Calculated properties

Li2MnNpO6 in P1 by r²SCAN+U -> other spins edge below the valence band top 0.49 eV, other spins edge above the conduction band bottom 0.09 eV
Hf3Zr3FeSn2 in P-62m by r2SCAN meta-GGA -> electrons per atom (filled shells, Sn 5s) 1.3, band centre from the Fermi level (filled shells, Sn 5s) -8.03 eV, electrons per atom (filled shells, Sn 5p) 3.0, band centre from the Fermi level (filled shells, Sn 5p) -2.97 eV
Ba2ScAlO5 in Cm by r²SCAN shifted to the HSE06 gap -> onset of direct absorption at 1 per μm 3.88 eV, calculated onset above band gap 0.57 eV, onset of direct absorption at 10 per μm 6.03 eV, direct absorption at 589 nm 0.00 per μm, efficiency of an ideal solar cell 0.5 μm thick by direct absorption 0.5 %
C8H16Cl2O4Pu in P-1 by r²SCAN+rVV10 shifted to the HSE06 gap -> refractive index at long wavelengths 1.69, electronic permittivity 2.87, refractive index at 589 nm 1.75, birefringence at long wavelengths 0.058, birefringence at 589 nm 0.074, onset of direct absorption at 1 per μm 2.75 eV